formula; space group; functional; magnetic moment [μB/atom]
SrTiF6; R-3m; HSE06; 0.00
BiAl2I7; P2_1/m; r2SCAN+D4; 0.00
MnOs; P6_3/mmc; r2SCAN; 0.00
(C4H4N2)(C2I2); P-1; r2SCAN+D4; 0.00
KPbBr3; Cmcm; HSEsol; 0.00
Th8UP; I4/mmm; r2SCAN; 0.32
BiCdO2Br; Cmcm; r2SCAN; 0.00
CsMnInF6; F-43m; r2SCAN+U; 0.00
NaBi3O4Cl2; Amm2; r2SCAN; 0.00
NpF4; C2/m; r2SCAN; 0.00
CuBr; Fm-3m; rev-vdW-DF2; 0.00
Ag2Se; P6_222; r2SCAN; 0.00
K3Cu4Fe2S6; C2/m; r2SCAN; 0.00
Na2HgSnS4; Pc; r2SCAN; 0.00
Li5CoN2; P6/mmm; r2SCAN; 0.00
TiSb2; I4/mcm; r2SCAN; 0.00